[r2SCAN on r2SCAN+rVV10 geometries] hydroxylated α-Al2O3(0001), with 5.1 terminal OH and 5.1 bridging OH per nm², surface Al atom (bonded to 4 O, and to O of the adsorbate; 1.6 Å below the adsorbate-free surface's top heavy atom) beside intact adsorbed MeOH, coverage 0.73 per nm² (remark: a bond of the surface opens): Bader charge of Al (ground state) = 2.50 e, Bader charge of Al (with the core hole, counting its charge) = 2.97 e
[r2SCAN] rhombohedral LaAlO3, aluminum-site antimony, charge +2, atom: Al with 6 O at 1.87 to 1.93 Å, 3.8 Å from the defect: Bader charge of Al (ground state) = 2.52 e, change in the Bader charge of Al (from the perfect crystal) = 0.00 e
[r2SCAN] interstitial Al in amorphous Si2N2O, charge state +1, averaged over cells (remark: a learned potential made the glass): Bader charge of Al (at the transition state of migration) = 1.82 e, net spin moment (at the transition state of migration) = 0.0 μB, distance from Al to its nearest atom (at the transition state of migration) = 1.89 Å, strain energy of the glass (at the transition state of migration) = 3.83 eV
[r2SCAN] Al1 As1, arsenic-site tellurium, charge state +1: Bader charge of Al (mean over 4 atoms 2.7 Å from the defect's centre) = 1.97 e, Bader charge of As (mean over 12 atoms 4.1 Å from the defect's centre) = -1.99 e